DFT results

Q: What does HSEsol give for Cs1 Lu1 Se6 Sn2 (P1, no. 1)?
A: The formation energy per atom is -0.9 eV/atom.

Task: estimate the DFT (PBE) result for Cr1 K1 Li1 O4 (P63, no. 173).
Answer: formation energy per atom -2.1 eV/atom

Q: What does r2SCAN+rVV10 give for Br4 I2 Na3 Sc1 (P21/c, no. 14)?
A: The mass density is 3.78 g/cm³, the formation energy with respect to competing phases is 30 meV/atom and the cohesive energy of the solid is 3.34 eV/atom.

Task: estimate the r2SCAN+rVV10 result for Au3 K1 S2 (P-3m1, no. 164).
Answer: total magnetic moment per atom 0.0 μB per atom

Q: What does DFT (r2SCAN) give for Ac1 Ca1 F5 (I41md, no. 109)?
A: The calculated smallest direct band-gap energy Eg,dir is 7.42 eV.

Task: estimate the DFT (PBE) result for KMnCrF6 (F-43m).
Answer: average volume per atom 15 Å^3/atom

Task: estimate the r2SCAN with spin-orbit coupling in second variation result for Mn1 Re1 Si1 (Pnma, no. 62).
Answer: orbital contribution μL to the moment of the most magnetic atom in r²SCAN 0.065 μ_B

Q: What does r2SCAN+U give for Mn2CrCl6 (Pnnm)?
A: The average volume per atom is 23 Å^3/atom.

Task: estimate the DFT (r2SCAN) result for B2 C2 Ge1 Ni3 O12 (R-3, no. 148) (remark: the magnetic order is undecided).
Answer: largest atomic magnetic moment 1.68 μ_B, magnetisation μ0M 0.13 T and E(lowest non-FM order) − E(FM) -4 meV per magnetic atom

Task: estimate the a test of r2SCAN's magnetic order (no splitting calculated) result for Ca1 O6 Re1 Sr2 (P21/c, no. 14).
Answer: HSE06 mean altermagnetic band splitting 0.000 eV

Task: estimate the r2SCAN+rVV10 result for B1 P1 S6 Sc2 (R3, no. 146).
Answer: calculated bandgap 1.8 eV

Task: estimate the DFT (r2SCAN) result for C2 Mg1 O6 Tl1 (R-3, no. 148).
Answer: calculated smallest direct band-gap energy Eg,dir 0.50 eV

Task: estimate the HSEsol result for CsTlTiO3 (Cmcm).
Answer: calculated smallest direct band-gap energy Eg,dir 4.35 eV and mass density 6.12 g/cm³

Task: estimate the DFT (r2SCAN) result for Al1 Na3 P2 (Ibam, no. 72).
Answer: total magnetic moment per atom 0.0 μB per atom

Q: What does r2SCAN+rVV10 give for H2 O5 Si2 (P21, no. 4)?
A: The mass density is 2.22 g/cm³ and the cohesive energy of the solid is 5.53 eV/atom.
In experiments on H2 O5 Si2 (monoclinic, P2/c), the density is 2060 kg/m³.

Task: estimate the DFT (PBE) result for MnS4 (P1).
Answer: total magnetic moment per atom 0.0 μB per atom